Cs2RbKCd4Sb4 [C2/m, #12]; r²SCAN (remark: doubtful: it includes the strain energy of another functional's geometry); energy of mixing ΔE_mix (reference states: CsKCd2Sb2 and CsRbCd2Sb2, both in space group P-3m1) 1.675 meV/atom